Computed values

Ti3NbMoGe3 (space group P4mm)
functional: optB86b-vdW
density of states within about 0.2 eV of the Fermi level: 0.829 states/eV per atom
spin polarisation near the Fermi level: -9.29 %
largest spin moment on one atom: 0.320 μB